Calculated properties

Ga5PAs2Sb2 (space group I-4m2), (100) surface, 4.1 Å film | r2SCAN+SOC (remark: doubtful: it includes the strain energy of another functional's geometry) | surface energy 0.51 J/m²
Au9 Ti1 (space group C2/m), (010) face, 8.0 Å thick film | HSE06 (remark: doubtful: it includes the strain energy of another functional's geometry) | surface energy 1.21 J/m²
C1 La1 Sc1 (space group Pmmn), (010) face, 9.2 Å thick film | PBEsol | surface energy 0.93 J/m²
RbNaHg2Br6 (space group R-3), (11-20) surface, 3.6 Å film | HSE06 (remark: doubtful: it includes the strain energy of another functional's geometry) | surface energy 0.05 J/m²